First-principles data

Crystal & Case & Method & Remark & Reactive chemisorption energy, gas-phase reference (negative = exothermic) [eV] \\
\hline
ZrCp(NMe2)3 adsorbed on α-cristobalite SiO2(101) with 4.9 single silanols per nm² & coverage 0.61 per nm², reacted: ZrC11H24N3 (with H from the surface, on O) & r2SCAN+rVV10 & this method missed its lab check; other products may be lower & -2.36 \\
CO on mono-F-terminated Si(100)-(2×1), both dimer atoms carrying one F each & coverage 0.85 per nm², reacted: its C on 2 Si, inserted into a surface bond, and in the surface 1 Si-Si bond opened & rev-vdW-DF2//r2SCAN+rVV10 & not checked against measurements; other products may be lower & -0.40 \\